Simulation summary

| compound | space group | functional | result |
|---|---|---|---|
| Te₂SO₇ | Pmn2₁ | r2SCAN+rVV10 | closest S–O contact distance 1.46 Å; closest Te–O contact distance 1.93 Å |
| Mo₂CrSe₂S₄ | R3m | r2SCAN+rVV10 | closest Mo–S contact distance 2.41 Å; closest Cr–Se contact distance 2.44 Å |
| BiAgTeSe | P6₃mc | r2SCAN+rVV10 | closest Ag–Se contact distance 2.58 Å; closest Ag–Te contact distance 2.81 Å; closest Bi–Se contact distance 2.90 Å |
| Li3UO4 | I4/mmm | r2SCAN+U | closest U–O contact distance 2.01 Å; closest Li–O contact distance 2.09 Å |
| CuBiOS | P4/nmm | r²SCAN | closest Bi–O contact distance 2.31 Å; closest Cu–S contact distance 2.40 Å |
| calcium silver telluride CaAg₂Te₂ | P3̄m1 | r2SCAN+rVV10 | closest Ag–Te contact distance 2.83 Å; closest Ca–Te contact distance 3.16 Å |
| Ho₂ZnS₂O₁₄Te₂ | P1̄ | r²SCAN | closest S–O contact distance 1.47 Å; closest Te–O contact distance 1.88 Å; closest Zn–O contact distance 2.02 Å; closest Ho–O contact distance 2.24 Å |
| ordered Sn₀.₅Ge₀.₅F₃ | Fm3̄m | r²SCAN | closest Ge–F contact distance 1.81 Å; closest Sn–F contact distance 2.38 Å |
| BaMn3(PO4)3 | Imma | r2SCAN+U | closest P–O contact distance 1.52 Å; closest Mn–O contact distance 1.97 Å; closest Ba–O contact distance 2.74 Å |
| rhombohedral graphite (C) | - | r2SCAN+rVV10 | C–C nearest-neighbor distance 1.42 Å |
| barium aluminum phosphide Ba₃Al₂P₄ | Pnma | r2SCAN+rVV10 | closest Al–P contact distance 2.37 Å; closest Ba–P contact distance 3.14 Å |
| lead vanadium oxide PbV₂O₆ | C2/m | r2SCAN+rVV10 | closest V–O contact distance 1.63 Å; closest Pb–O contact distance 2.41 Å |